Ba4PdP in C2/m | r2SCAN+rVV10 | shortest Ba–P distance 3.14 Å | shortest Ba–Pd distance 3.14 Å
Sc2InP in R-3m | r2SCAN | Sc 3d partial density of states at the Fermi level per eV per Sc atom 0.68 | In 5s partial density of states at the Fermi level per eV per In atom 0.029 | In 5p partial density of states at the Fermi level per eV per In atom 0.43 | P 3p partial density of states at the Fermi level per eV per P atom 0.044
CsTl(SeO4)2 in R-3 | r2SCAN | electron density-of-states effective mass 0.74 mₑ | conduction-band effective DOS at 300 K 1.6e+19 cm^-3 | energy of the next conduction band above the lowest one 2.39 eV | effective mass of holes 5.4 mₑ | effective hole mass for density of states calculations 8.2 mₑ | Nv at 300 K 5.9e+20 cm^-3
Cs2PmTbO4 in P2/m | r2SCAN shifted to the HSE06 gap (remark: 4f levels left out) | E_onset (direct absorption, α = 1/μm) 4.09 eV | calculated E_onset − Eg 0.22 eV | E_onset (direct absorption, α = 10/μm) 5.87 eV | direct absorption coefficient at 589 nm 0.00 per μm | ideal solar cell efficiency for a 0.5 μm thick absorber with direct absorption only 0.0 %
SrSn5Cl12 in C2/m | r2SCAN+rVV10 | 5s-projected electron count per Sn site in the occupied bands 2.0 | occupied Sn 5s band center relative to the valence band maximum -4.70 eV | 5p-projected electron count per Sn site in the occupied bands 1.3 | 3p-projected electron count per Cl site in the occupied bands 5.5 | occupied Cl 3p band center relative to the valence band maximum -2.75 eV
Rb2KNpF8 in I-4m2 | r2SCAN+U | average net Bader charge per Rb atom 0.92 e | average net Bader charge per K atom 0.91 e | average net Bader charge per Np atom 3.08 e | average net Bader charge per F atom -0.73 e
La3Ru2 in R-3c | r2SCAN | reflectance at 450 nm 54 % | reflectance at 550 nm 54 % | reflectance at 633 nm 53 % | reflectance at 650 nm 53 %
LaCuSn in P63/mmc | r2SCAN | real relative permittivity (n² − k²) at 633 nm 1.4 | imaginary permittivity ε″ at 633 nm 13
K2YPuTe4 in P2/m | r2SCAN+rVV10 | mean Bader atomic volume of potassium 22.3 Å^3 | mean Bader atomic volume of yttrium 16.8 Å^3 | mean Bader atomic volume of plutonium 23.4 Å^3 | mean Bader atomic volume of tellurium 50.4 Å^3
Y3BiO7 in P-1 | r2SCAN + SOC | spin-splitting energy ΔE (VB) 0.00 meV | k-linear spin-splitting coefficient of the valence band 0.00 eV Å | spin splitting of the conduction band 0.00 meV | SOC-induced spin-splitting parameter α (conduction band) 0.00 eV Å
La2NiAuN in P4/mmm | r2SCAN | mean Bader atomic volume of lanthanum 21.4 Å^3 | mean Bader atomic volume of nickel 16.4 Å^3 | mean Bader atomic volume of gold 30.5 Å^3 | mean Bader atomic volume of nitrogen 12.5 Å^3
Ca2Pd3PtSb4 in P-4m2 | r2SCAN | volume 23 Å^3/atom